harmonic transition-state theory on optB88-vdW//rev-vdW-DF2 predicts that SiH3N(CH3)2* dissociation to N(CH3)2* + SiH3* on Si-terminated MoSi2(112) (tetragonal phase) (remark: the same calculation in rev-vdW-DF2 missed its lab check on barriers) has a lg(k_fwd/s⁻¹) at 200 °C of 7.8, a lg(k_fwd/s⁻¹) at 300 °C of 8.6, a lg(k_fwd/s⁻¹) at 400 °C of 9.1, a log10 of the reverse rate constant in s⁻¹ at 300 °C, per site at unit coverages of 1.5 and a log10 of the reaction probability per incident gas molecule at 300 °C of 0.0.
PBE0-D3(BJ)/SMD//B3LYP-D4 gives the HF-promoted aqueous-phase hydrolysis of the Si-O linkage in the SiF3-OSi(OH)3 cluster representing SiO2 (1 M etchant, 3 more waters treated explicitly, associative channel) (remark: this method missed its lab check) a maximum Gibbs energy rise from the reactants or any on- or off-path minimum to a later transition state at 25 °C of 53.4 kJ mol⁻¹ and a lg(k/s⁻¹) per bond from Eyring theory at 25 °C and c(etchant) = 1 mol/L of 3.4.
DFT-PBEsol predicts that rutile TiO2 with 1 Ti replaced by V and 1 O by N in a supercell of 8 formula units (single-domain Cm phase, lowest-energy configuration sampled, clamped at its stress-free lattice, 0 K, parent rutile axes ordered a ≤ b) (remark: the same calculation in r2SCAN+rVV10 missed its lab check; the cell is polar, so this may be a frozen ferroelectric's response; undoped rutile TiO2 comes out much too soft) has an effective dielectric constant along the c axis over a ±1 MV/cm field range of 233, a change in c-axis polarization on applying 1 MV/cm along c with the stiffer polarity of 15.62 μC cm⁻², a stored energy per unit volume at 1 MV/cm applied along c in the stiffer sense of 6.86 J/cm³, a ΔP_c at 1 MV/cm (E ∥ c, softer sense) of 25.40 μC cm⁻² and an electrostatic energy density stored under a field of 1 MV/cm applied in the softer sense of the c axis of 12.50 J/cm³.
harmonic transition-state theory on optB88-vdW//rev-vdW-DF2 gives the surface reaction C2H5(a) → CH3(a) + CH2(a) on ZrSi2(021) terminated by Si (cell with c < a < b) (remark: the same calculation in rev-vdW-DF2 missed its lab check on barriers) a lg(k_fwd/s⁻¹) at 200 °C of -9.9, a lg(k_fwd/s⁻¹) at 300 °C of -5.8, a lg(k_fwd/s⁻¹) at 400 °C of -2.9 and a log10 of the reverse rate constant in s⁻¹ at 300 °C, per site at unit coverages of -7.9.
ωB97X-D3(BJ) predicts that gaseous AlBr2 (name: aluminium dibromide) has a zero-point energy E_ZP of 0.058 eV.
rev-vdW-DF2 on r²SCAN+rVV10 geometries gives one Cu atom on free-standing pristine monolayer 1H-WS2 (remark: the same calculation in r2SCAN+rVV10 missed its lab check) a binding energy at the most stable site, relative to the free atom (positive = bound) of 1.11 eV and a transition-state energy for penetration relative to the free atom of 3.55 eV.
ωB97X-D3(BJ) gives the encounter complex for gas-phase conversion of MoCl4 and Zn(C2H5)2 into Mo(C2H5)Cl3 and Zn(C2H5)Cl by ligand exchange (triplet spin state) a S − ΣS(free reactants) at 298 K, 1 bar of -172.5 J/(mol K), a length of the extra molybdenum-zinc bond connecting the two reaction partners of 2.76 Å, a Mayer bond order of the additional Mo–Zn bond between the two reactants of 0.16, a length of the extra chlorine-zinc bond connecting the two reaction partners of 2.71 Å, a Mayer bond order of the additional Cl–Zn bond between the two reactants of 0.16 and a sum of Hirshfeld charges on the atoms of the first reactant of -0.07 e.
r²SCAN ΔSCF on r²SCAN+rVV10 geometries predicts that a C atom (bonded to 3 H and Si; one of 3 alike) of intact adsorbed SiHMe3 on dehydrated amorphous SiO2 with strained, exposed Si sites and 1.4 free OH/nm² (surface coverage 0.69 nm⁻²) (remark: its lab check passed, but had no case like this; one small patch, and a learned potential made the glass; the surface is metastable, as it has a lower form; at best metastable, as a reacted form is lower) has a C 1s BE (vs. E_vac of the adsorbate-free surface, one-point calibration to experiment) of 290.48 eV.